DFT results

Q: What does hybrid DFT (HSE06) give for V_O in a-In-Ga-Zn-O (In:Ga:Zn = 4:1:1) (E_F at CBM, ½O2 as reference state, 174-atom structure no. 5) (remark: a learned potential made the glass; not checked against measurements; the highest saddle's energy is only estimated; a lower path may be missing)?
A: The E_form,min + E_mig (long-range), charge +2 is 3.25 eV.